Task: estimate the PBEsol on rescaled r2SCAN geometries result for (001) cleavage with Re replacing Mo atoms at the fracture plane in tetragonal MoSi₂ (molybdenum disilicide) (I4/mmm) (C11b-type structure, Re coverage 2.44 nm⁻² (1 per 4 in-plane primitive cells), neutral supercell, cut across a 1.33 Å interplanar gap, both faces Si-terminated) (remark: not checked against measurements).
Answer: change in relaxed work of separation per Re atom (bulk-to-surface segregation energy, negative if embrittling) -0.17 eV, relaxed (W_sep − W_sep,pure)/W_sep,pure -1.3 % and Griffith work of fracture after relaxation (both fracture surfaces together) 5.21 J m⁻²